formula  symmetry  theory  result
BaMgPd2In2  P-3m1  AM05  formation energy from the elements -0.55 eV atom⁻¹
Sc4As3Se  Cmmm  r²SCAN  electronic DOS in a window of about ±0.2 eV centered on the Fermi energy 0.242 states/eV per atom